r²SCAN gives Cu15TaNb4S20 (space group P-42m) a crystallographic density Dx of 4.33 g/cm^3, a formation energy with respect to competing phases of 0 meV per atom and an atomization energy per atom of 4.48 eV per atom. r²SCAN predicts that ThCN (space group C2/m) has a crystallographic density Dx of 8.42 g/cm^3 and a formation energy with respect to competing phases of 30 meV per atom. HSE06 predicts that NaMn₁₅Se₁₅At (space group C2) has a crystallographic density Dx of 4.35 g/cm^3 and a formation energy with respect to competing phases of 47 meV per atom. r²SCAN+rVV10 predicts that Cs2GaNbSe5 (space group C2) has a crystallographic density Dx of 4.80 g/cm^3, a formation energy with respect to competing phases of 20 meV per atom and an atomization energy per atom of 3.92 eV per atom.